Computed values

SnSiC2 [P3m1, no. 156], v(Si)[0] (site 1 of 3), periodic cell with 36 atoms
functional: DFT (PBE)
mean radial displacement of the defect's first coordination shell (positive outward): 0.469 Å
largest host-atom relaxation distance: 0.558 Å